First-principles data

* the gas-phase reaction Al(iPr)3 + NH3 → Al(iPr)2(NH2) + C3H8: transition-state theory on ωB97M(2)//PBE0-D3(BJ) (remark: not checked against measurements; the barrier from the reactants' complex may be much higher) log10 of the effective first-order rate constant in s⁻¹ for 100 Pa of coreactant at 200 °C 0.6, log10 of the effective first-order rate constant in s⁻¹ for 100 Pa of coreactant at 300 °C 0.9, log10 of the effective first-order rate constant in s⁻¹ for 100 Pa of coreactant at 400 °C 1.0
* gas-phase reaction AlH3 + NH3 → AlH2(NH2) + H2: transition-state theory on ωB97M-V//PBE0-D3(BJ) (remark: not checked against measurements; the barrier from the reactants' complex may be much higher) log10 of the effective first-order rate constant in s⁻¹ for 100 Pa of coreactant at 200 °C 2.6, log10 of the effective first-order rate constant in s⁻¹ for 100 Pa of coreactant at 300 °C 2.8, log10 of the effective first-order rate constant in s⁻¹ for 100 Pa of coreactant at 400 °C 2.9
* gas-phase reaction RuCp(dmpd) + NH3 → Ru(dmpd)(NH2) + CpH, dmpd: 2,4-dimethylpentadienyl: transition-state theory on PBE0-D3(BJ) (remark: not checked against measurements; the saddle lies below the separated products; the barrier from the reactants' complex may be much higher) log10 of the effective first-order rate constant in s⁻¹ for 100 Pa of coreactant at 200 °C -17.7, log10 of the effective first-order rate constant in s⁻¹ for 100 Pa of coreactant at 300 °C -14.3, log10 of the effective first-order rate constant in s⁻¹ for 100 Pa of coreactant at 400 °C -11.9
* gas-phase reaction TaI5 + H2S → TaI4(SH) + HI: transition-state theory on ωB97M-V//PBE0-D3(BJ) (remark: not checked against measurements; the barrier from the reactants' complex may be much higher) log10 of the effective first-order rate constant in s⁻¹ for 100 Pa of coreactant at 200 °C -0.9, log10 of the effective first-order rate constant in s⁻¹ for 100 Pa of coreactant at 300 °C -0.3, log10 of the effective first-order rate constant in s⁻¹ for 100 Pa of coreactant at 400 °C 0.1
* the gas-phase reaction RuF3 + SiH4 → RuHF2 + SiH3F: transition-state theory on r2SCAN-D4//PBE0-D3(BJ) (remark: not checked against measurements; the reactants first form a complex; oxidative addition wasn't searched) log10 of the effective first-order rate constant in s⁻¹ for 100 Pa of coreactant at 300 °C 6.3, log10 of the effective first-order rate constant in s⁻¹ for 100 Pa of coreactant at 400 °C 5.8
* gas-phase reaction SiH3Cl + HF → SiH2FCl + H2: transition-state theory on CCSD(T)//PBE0-D3(BJ) (remark: not checked against measurements; the barrier from the reactants' complex may be much higher) log10 of the effective first-order rate constant in s⁻¹ for 100 Pa of coreactant at 200 °C -10.7, log10 of the effective first-order rate constant in s⁻¹ for 100 Pa of coreactant at 300 °C -8.3, log10 of the effective first-order rate constant in s⁻¹ for 100 Pa of coreactant at 400 °C -6.5
* gas-phase reaction CuCp + H2O → Cu(OH) + CpH: transition-state theory on CCSD(T)//PBE0-D3(BJ) (remark: not checked against measurements; the saddle lies below the separated products; a large T1 diagnostic; the barrier from the reactants' complex may be much higher) log10 of the effective first-order rate constant in s⁻¹ for 100 Pa of coreactant at 200 °C -1.9, log10 of the effective first-order rate constant in s⁻¹ for 100 Pa of coreactant at 300 °C -0.2, log10 of the effective first-order rate constant in s⁻¹ for 100 Pa of coreactant at 400 °C 1.0
* gas-phase reaction HfF4 + H2S → HfF3(SH) + HF: transition-state theory on ωB97M(2)//PBE0-D3(BJ) (remark: not checked against measurements; the saddle lies below the separated products; the barrier from the reactants' complex may be much higher) log10 of the effective first-order rate constant in s⁻¹ for 100 Pa of coreactant at 200 °C -2.8, log10 of the effective first-order rate constant in s⁻¹ for 100 Pa of coreactant at 300 °C -1.7, log10 of the effective first-order rate constant in s⁻¹ for 100 Pa of coreactant at 400 °C -1.0
* gas-phase reaction Co(MeCp)2 + H2 → Co(MeCp)H + MeCpH: transition-state theory on ωB97M-V//PBE0-D3(BJ) (remark: not checked against measurements; a ground state's spin is unsure; the products need a change of spin; oxidative addition wasn't searched) log10 of the effective first-order rate constant in s⁻¹ for 100 Pa of coreactant at 200 °C -12.6, log10 of the effective first-order rate constant in s⁻¹ for 100 Pa of coreactant at 300 °C -9.7, log10 of the effective first-order rate constant in s⁻¹ for 100 Pa of coreactant at 400 °C -7.7
* gas-phase reaction AlMe2Cl + HF → AlMe2F + HCl: transition-state theory on CCSD(T)//PBE0-D3(BJ) (remark: not checked against measurements; the saddle lies below the separated products; the reactants first form a complex; the barrier from the reactants' complex may be much higher) log10 of the effective first-order rate constant in s⁻¹ for 100 Pa of coreactant at 200 °C 5.9, log10 of the effective first-order rate constant in s⁻¹ for 100 Pa of coreactant at 300 °C 5.3, log10 of the effective first-order rate constant in s⁻¹ for 100 Pa of coreactant at 400 °C 4.9
* the gas-phase reaction Zn(OEt)2 + H2O → Zn(OH)(OEt) + EtOH: transition-state theory on PBE0-D3(BJ) (remark: not checked against measurements; the saddle lies below the separated products; the reactants first form a complex; the barrier from the reactants' complex may be much higher) log10 of the effective first-order rate constant in s⁻¹ for 100 Pa of coreactant at 200 °C 4.9, log10 of the effective first-order rate constant in s⁻¹ for 100 Pa of coreactant at 300 °C 4.4, log10 of the effective first-order rate constant in s⁻¹ for 100 Pa of coreactant at 400 °C 4.1
* gas-phase reaction AlH3 + HF → AlH2F + H2: transition-state theory on ωB97M(2)//PBE0-D3(BJ) (remark: not checked against measurements; the reactants first form a complex; the barrier from the reactants' complex may be much higher; at the collision or kT/h limit) log10 of the effective first-order rate constant in s⁻¹ for 100 Pa of coreactant at 200 °C 7.0